Computed values

formula; symmetry; system; theory; remark; surface energy [J/m^2]; experimental value
(0001) Mn₃Sn surface; P6₃/mmc; 6.4 Å thin film; GGA-PBEsol; -; 1.92; -
L10 NiFe; P4/mmm; (110) surface, 5.3 Å film; EAM (force field); -; 1.70; -
(112̄0) ThAg₂ surface; P6/mmm; 9.6 Å thin film; GGA-PBEsol; -; 1.49; -
SrCaCd4Sb4; C2/m; (010) surface, 7.0 Å film; AM05; doubtful: it includes the strain energy of another functional's geometry; 0.55; -
(100) CoNi₂Si₆ surface; Immm; 3.8 Å thin film; r²SCAN+rVV10; -; 1.80; -
(101̄1) t-Te surface; -; 11.6 Å thin film; TPSS; doubtful: it includes the strain energy of another functional's geometry; 0.46; -
(101̄0) W₂MoN₃ surface; P6̄2m; 8.6 Å thin film; GGA-PBE; -; 1.91; -
(100) Pt₃Se₄Te₂ surface; C2/m; 10.1 Å thin film; GGA-PBEsol; doubtful: it includes the strain energy of another functional's geometry; 0.83; -
(100) KLiZnS₂ surface; I4̄m2; 5.9 Å thin film; GGA-PBE; doubtful: it includes the strain energy of another functional's geometry; 0.66; -
(001) Al surface; -; 6.1 Å thin film; r2SCAN meta-GGA; -; 1.11; Al (Fm-3m): mean surface energy 0.98 J/m²
(010) In₄GaAs₅ surface; Imm2; 10.8 Å thin film; GGA-PBE; -; 0.46; -
(112̄0) InGa₂Sb₂Bi surface; P3m1; 8.9 Å thin film; PET-OMAD-S (machine-learned potential); -; 0.41; -
Ga2NP; P3m1; (11-20) surface, 7.1 Å film; GGA-PBE; -; 0.30; -
MnCoSi; Pnma; (010) surface, 7.1 Å film; PET-OMat-S (machine-learned potential); -; 2.44; -
(010) orthorhombic PbCl₂ surface; -; 4.5 Å thin film; GGA-PBEsol; -; 0.09; -
(101̄1) Mo₂N surface; R3̄m; 12.2 Å thin film; GGA-PBEsol; doubtful: it includes the strain energy of another functional's geometry; 2.62; -
(100) PdNi surface; C2/m; 4.3 Å thin film; GGA-PBE; -; 1.52; -
OsRuAl4; C2/m; (100) surface, 4.2 Å film; PET-MAD-S 1.6+D3(BJ) (machine-learned potential); -; 2.07; -
(010) TaNbN₂ surface; Pmc2₁; 11.5 Å thin film; PET-OMat-S (machine-learned potential); -; 0.96; -
(112̄0) CuPt-ordered In₂PAs surface; -; 4.2 Å thin film; PET-MAD-S 1.6+D3(BJ) (machine-learned potential); -; 0.65; -
CdHgZnTe3; Cm; (010) surface, 4.6 Å film; GGA-PBE; -; 0.13; -
Cd4As2S; P3m1; (11-20) surface, 4.4 Å film; r2SCAN meta-GGA; doubtful: it includes the strain energy of another functional's geometry; 0.24; -
(101̄0) epsilon-TiO surface; -; 16.0 Å thin film; MACE-MPA-0 (machine-learned potential); -; 1.14; -
(100) MgSiO₃ surface; C2/m; 10.3 Å thin film; MACE-MPA-0 (machine-learned potential); -; 0.86; -
(110) Li₂IrGa surface; F4̄3m; 10.5 Å thin film; GGA-PBEsol; -; 1.22; -
(010) Co₄HfZrSi₄ surface; C2/m; 5.6 Å thin film; PET-OMat-S (machine-learned potential); -; 2.43; -
(112̄0) ZnSiN₂ surface; R3m; 6.1 Å thin film; optB88-vdW; doubtful: it includes the strain energy of another functional's geometry; 1.50; -
(010) Au₂S₃ surface; Fdd2; 10.6 Å thin film; GGA-PBEsol; -; 0.50; -
(112̄0) Al₂CS surface; R3m; 6.9 Å thin film; rVV10; doubtful: it includes the strain energy of another functional's geometry; 1.35; -
(001) monoclinic LaTaO₄ surface; P2₁/c; 3.8 Å thin film; GGA-PBEsol; -; 0.79; -
(110) chalcopyrite CuInSe₂ surface; I4̄2d; 6.2 Å thin film; PBEsol+D3(BJ); doubtful: it includes the strain energy of another functional's geometry; 0.62; -
(100) PdNiGeSi surface; Pmn2₁; 6.8 Å thin film; GGA-PBEsol; -; 1.63; -